Computed values

- single Au adatom on monolayer WS2: DFT (PBEsol) (remark: the same calculation in r2SCAN+rVV10 missed its lab check on metal adatoms) adsorption energy from the free atom (negative if bound) -0.914 eV
- Co monomer on Al(111) with a quarter of the first-layer atoms replaced by Cu: RPBE (remark: the same calculation in r2SCAN+rVV10 missed its lab check on metal adatoms; the adatom is metastable, as it's lower once it enters or rearranges the surface; functionals disagree on its spin; the added element's arrangement is assumed) adsorption energy from the free atom (negative if bound) -3.075 eV
- Rh adatom on Au(111): RPBE (remark: the same calculation in r2SCAN+rVV10 missed its lab check on metal adatoms; functionals disagree on its spin) adsorption energy from the free atom (negative if bound) -2.741 eV